Q: What does r2SCAN with HSE06 band edges give for a vacancy on the O sublattice in SrSeO3 [P2_1/m] (Wyckoff position 2e at (0.83, 0.25, 0.89)) (remark: further charges may be stable)?
A: The unpaired electron count at charge +2 is 0.00, the unpaired electron count at charge +1 is 1 and the unpaired electron count at charge 0 is 0.00.

Task: estimate the r2SCAN+rVV10 with HSE06 band edges result for a vacancy on the Se sublattice in YSbSe3 [P2_1/m] (Wyckoff position 2e at (0.42, 0.25, 0.34)) (remark: further charges may be stable).
Answer: unpaired electron count at charge +2 0.00, unpaired electron count at charge +1 1, unpaired electron count at charge 0 0.00 and unpaired electron count at charge -1 1